formula  space group  system  method  remark  result
B1 LiF  -  O-on-F substitution, 1/27 substitution  SevenNet-0 (machine-learned potential)  -  energy of substitution 3.64 eV
WMoO6  Pm, No. 6  -  rev-vdW-DF2  doubtful  directional harmonic mean hole mass ⟨1/mh*⟩⁻¹ 1.769 m_e
Ga3AlP4  P-4m2, No. 115  Sb-on-P substitution (next to 4 Ga), 1/16 substitution  LDA  doubtful: it includes the strain energy of another functional's geometry  energy of substitution 0.93 eV
Bi2InSbTe6  Cm, No. 8  -  PET-OMAD-S+D3(BJ) (machine-learned potential)  -  G_VRH 18.77 GPa; VRH-averaged elastic modulus E 49.58 GPa; Poisson's ratio from the Hill-averaged bulk and shear moduli 0.321